Calculated properties

Within a mean-field microkinetic model on r²SCAN+rVV10//rev-vdW-DF2 (worse than guessing on published processes), thermal ALD of RhAl on Al/Rh-terminated RhAl(110) from [RhCl(CO)2]2, then Al(CH3)3 (doses: 10 Pa for 2 s then 100 Pa for 10 s, with 5 s purges) (remark: this model missed its lab check; growth from the precursor alone may be false; the model has no sink for the precursor's carbon, so any that stays limits growth; saturation is unsure, as dense layers rebuild the surface; no growth of RhAl, with solid C favoured; that may be false, as this functional puts deposition too far uphill; not yet steady) is found to have a net Rh growth per cycle at 100 °C of 0.078 atoms/nm².
thermal atomic layer deposition of rhodium on Rh(211) using Rh(EtCp)(cod) followed by O2 and then H2 (doses: 10 Pa for 2 s then 100 Pa for 10 s then 100 Pa for 10 s, with 5 s purges, cod: 1,5-cyclooctadiene) was studied in a mean-field microkinetic model on RPBE//rev-vdW-DF2 (worse than guessing on published processes) (remark: this model missed its lab check; every site acts as a step edge in the model; the precursor already loosens a ligand as it lands; the model has no sink for the precursor's carbon, so any that stays limits growth; saturation is unsure, as dense layers rebuild the surface; no growth of Rh; that may be false, as this functional puts deposition too far uphill), where its net Rh growth per cycle at 100 °C equals 0.00 atoms/nm², its net Rh growth per cycle at 200 °C equals 0.00 atoms/nm² and its net Rh growth per cycle at 300 °C equals 0.00 atoms/nm².